Simulation summary

low-density a-InGaZnO4 model with ρ = 5.24 g·cm⁻³, O atom (bonded to 2 In and 1 Zn; 3.51 Å from the defect) at an O vacancy (charge 0; the missing O was bonded to 1 In, 1 Ga and 1 Zn; nearest metals In at 1.4 Å, Ga at 1.4 Å, Zn at 2.6 Å, Zn at 3.4 Å and Zn at 3.5 Å); r2SCAN (remark: not checked against measurements; a learned potential made the glass; with the core hole its sign may differ); O 1s binding energy shift in the initial-state approximation, relative to the O mean in the pristine film -0.08 eV; initial-state O 1s core-level binding energy shift relative to the same atom in the defect-free structure 0.18 eV